When B at the N position in InTi2N (P6_3/mmc, hexagonal) (1 out of 8) is calculated with PET-OMat-S (machine-learned potential), the substitution energy is 2.36 eV.

We ran HSE on the (11-20) surface plane of LuNaPo2 (R-3m, rhombohedral) (6.6 Å thick film) and found that its surface energy is 0.56 J/m2.